{"formula": "monoclinic HfO2", "case": "H interstitial neighboring Ba replacing Hf, net spin 0 μB at charge +1 and 1 μB at charge 0", "xc": "HISS", "remark": "one charge is never the lowest (negative U); this method missed its lab check", "transition level above valence band (+1/0) [eV]": 2.08, "transition level below conduction band (+1/0) [eV]": 4.50}
{"formula": "beta-Ga2O3", "sg": "C2/m, monoclinic", "case": "Mo replacing Ga, on the Ga site with 6 O neighbours at a mean 2.00 Å, net spin 2 μB at charge +1 and 3 μB at charge 0", "xc": "DFT-r2SCAN", "remark": "this method missed its lab check", "transition level above valence band (+1/0) [eV]": 2.38, "transition level below conduction band (+1/0) [eV]": 0.64}
{"formula": "rock-salt PbSe", "sg": "Fm-3m, cubic", "case": "As interstitial", "xc": "DD-RSH-CAM", "remark": "a lower state may be missing; spin-orbit coupling matters here, and is left out; a charge may not be stable; this method missed its lab check", "transition level above valence band (+3/+1) [eV]": 0.08, "transition level below conduction band (+3/+1) [eV]": 0.45}
{"formula": "InP", "case": "Bi replacing In, net spin 1 μB at charge +1 and 0 μB at charge 0", "xc": "DFT-r2SCAN", "remark": "this method missed its lab check", "transition level above valence band (+1/0) [eV]": 0.51, "transition level below conduction band (+1/0) [eV]": 0.52}
{"formula": "4H-SiC", "sg": "P63mc, hexagonal", "case": "Cl replacing C neighboring As replacing Si, in its lowest form at each charge", "xc": "DFT-r2SCAN", "remark": "not checked against measurements", "transition level above valence band (+1/0) [eV]": 2.04, "pressure coefficient of the transition level's height above the valence band (+1/0) [meV/GPa]": 5, "pressure coefficient of the transition level's depth below the conduction band (+1/0) [meV/GPa]": -3}
{"formula": "cristobalite-like GeSe2", "sg": "I-42d, tetragonal", "case": "Li replacing Ge", "xc": "DFT-HSE06", "remark": "a charge may not be stable; the host's gap may be too narrow", "transition level above valence band (+1/0) [eV]": 0.76, "transition level below conduction band (+1/0) [eV]": 1.69, "transition level above valence band (0/-1) [eV]": 0.83, "transition level below conduction band (0/-1) [eV]": 1.62}
{"formula": "InAl3P4", "sg": "P-43m", "case": "interstitial H, an ordered alloy", "xc": "r2SCAN with HSE06 band edges", "remark": "a lower state may be missing; the host's gap may be too narrow", "transition level above valence band (+1/-1) [eV]": 1.37, "transition level below conduction band (+1/-1) [eV]": 1.03}
{"formula": "sapphire (Al2O3)", "case": "Ca replacing Al neighboring C replacing Al, in its lowest form at each charge", "xc": "DFT-HSE06", "remark": "not checked against measurements", "transition level above valence band (0/-1) [eV]": 5.26, "pressure coefficient of the transition level's height above the valence band (0/-1) [meV/GPa]": 8, "pressure coefficient of the transition level's depth below the conduction band (0/-1) [meV/GPa]": 43}
{"formula": "tetragonal rutile SnO2", "case": "Ca replacing Sn, net spin 3 μB at charge +1 and 2 μB at charge 0", "xc": "DD-r2SCAN", "remark": "the spin is unsure", "transition level above valence band (+1/0) [eV]": 0.93, "transition level below conduction band (+1/0) [eV]": 3.05}
{"formula": "α-quartz SiO2", "case": "B interstitial, net spin 0 μB at charge -1 and 1 μB at charge -2, in a metastable form at charge -2", "xc": "DFT-r2SCAN", "remark": "this method missed its lab check", "transition level above valence band (-1/-2) [eV]": 6.57, "transition level below conduction band (-1/-2) [eV]": 0.04}
{"formula": "c-In2O3", "case": "vacant In site neighboring Mg replacing In, on the In site with 6 O neighbours at a mean 2.18 Å and the In site with 6 O neighbours at a mean 2.19 Å, net spin 4 μB at charge +2 and 3 μB at charge +1", "xc": "DFT-HSE06", "remark": "the same atoms are lower as another defect; the host itself traps this carrier about as well", "transition level above valence band (+2/+1) [eV]": 0.44, "transition level below conduction band (+2/+1) [eV]": 2.17}
{"formula": "Si", "case": "F interstitial neighboring a substitutional Pt atom, net spin 0 μB at charge +1 and 1 μB at charge 0, in a metastable form at charge 0", "xc": "DFT-r2SCAN", "remark": "it has rearranged away from the named sites; this method missed its lab check", "transition level above valence band (+1/0) [eV]": 0.62, "transition level below conduction band (+1/0) [eV]": 0.15}
{"formula": "paraguanajuatite (Bi2Se3)", "case": "Mo replacing Bi", "xc": "DFT-HSE06", "remark": "spin-orbit coupling matters here, and is left out; less sure for a partly filled d or f shell; this method missed its lab check", "transition level above valence band (+1/0) [eV]": 0.13, "transition level below conduction band (+1/0) [eV]": 0.70}
{"formula": "Al2SbAs", "sg": "P-4m2, tetragonal", "case": "Nb replacing Al, an ordered alloy", "xc": "DFT-HSE06", "remark": "spin-orbit coupling matters here, and is left out; less sure for a partly filled d or f shell", "transition level above valence band (+1/0) [eV]": 0.29, "transition level below conduction band (+1/0) [eV]": 1.05}
{"formula": "zinc-blende BN", "case": "antisite N on the B sublattice, net spin 0 μB at charge 0 and 1 μB at charge -1", "xc": "HISS", "remark": "this method missed its lab check", "transition level above valence band (0/-1) [eV]": 5.41, "transition level below conduction band (0/-1) [eV]": 1.24}
{"formula": "cubic Y2O3", "sg": "Ia-3, cubic", "case": "Sb replacing Y, in its lowest form at each charge", "xc": "DD-r2SCAN", "remark": "not checked against measurements", "transition level above valence band (+2/0) [eV]": 4.03, "pressure coefficient of the transition level's height above the valence band (+2/0) [meV/GPa]": 37, "pressure coefficient of the transition level's depth below the conduction band (+2/0) [meV/GPa]": -8}
{"formula": "beta-Si3N4", "sg": "P63/m", "case": "Al on Si's site next to a vacancy of N, on the N site with 3 Si neighbours at a mean 1.73 Å, net spin 1 μB at charge +1 and 0 μB at charge 0", "xc": "DD-r2SCAN", "remark": "one charge is never the lowest (negative U)", "transition level above valence band (+1/0) [eV]": 1.18, "transition level below conduction band (+1/0) [eV]": 5.77}
{"formula": "InAlP2", "sg": "P-4m2, tetragonal", "case": "Pb replacing In", "xc": "DFT-HSE06", "remark": "spin-orbit coupling matters here, and is left out; this method missed its lab check", "transition level above valence band (+1/0) [eV]": 1.51, "transition level below conduction band (+1/0) [eV]": 0.76, "transition level above valence band (0/-1) [eV]": 1.85, "transition level below conduction band (0/-1) [eV]": 0.42}
{"formula": "GaN", "case": "Be replacing Ga neighboring Be replacing Ga, in its lowest form at each charge", "xc": "DFT-HSE06", "remark": "the pair may not be bound; not checked against measurements", "transition level above valence band (-1/-2) [eV]": 1.23, "pressure coefficient of the transition level's height above the valence band (-1/-2) [meV/GPa]": -17, "pressure coefficient of the transition level's depth below the conduction band (-1/-2) [meV/GPa]": 55}
{"formula": "an extra Ir atom in amorphous Nb2O5", "case": "mean over cells' lowest sites", "xc": "HSE06 on r2SCAN geometries", "remark": "not checked against measurements; a learned potential made the glass", "transition level above valence band (+3/+1) [eV]": 2.83}
{"formula": "HfSiO4", "sg": "I41/amd", "case": "P on Si's site next to Si on Hf's site, in its lowest form at each charge", "xc": "DD-r2SCAN", "remark": "its two charges lie on unlike sites or axes; not checked against measurements", "transition level above valence band (0/-1) [eV]": 6.29, "pressure coefficient of the transition level's height above the valence band (0/-1) [meV/GPa]": 53, "pressure coefficient of the transition level's depth below the conduction band (0/-1) [meV/GPa]": -29}
{"formula": "As_W defect in a free-standing 2H-WSe2 monolayer", "xc": "rev-vdW-DF2", "remark": "such values missed their lab check", "transition level above valence band (-1/-2) [eV]": 2.02, "transition level below conduction band (-1/-2) [eV]": -0.42, "transition level relative to the vacuum level (-1/-2) [eV]": -3.29}
{"formula": "ordered inverse spinel Zn2SnO4", "sg": "P4122, tetragonal", "case": "Al replacing Sn", "xc": "DD-RSH-CAM", "remark": "the host's gap may be too wide; this method missed its lab check", "transition level above valence band (+1/-1) [eV]": 2.15, "transition level below conduction band (+1/-1) [eV]": 2.63}
{"formula": "MgZnSe2", "sg": "P-4m2", "case": "interstitial Ta, an ordered alloy", "xc": "DD-RSH-CAM", "remark": "a lower state may be missing; spin-orbit coupling matters here, and is left out; less sure for a partly filled d or f shell; a charge may not be stable; this method missed its lab check", "transition level above valence band (+4/+3) [eV]": 0.14, "transition level below conduction band (+4/+3) [eV]": 3.62}